Computed values

Task: estimate the DFT (r2SCAN) result for monoclinic PbSn$_2$ZnTe$_4$ (P2/m).
Answer: average distance from the Te site to its 6 nearest neighbors 3.135 Å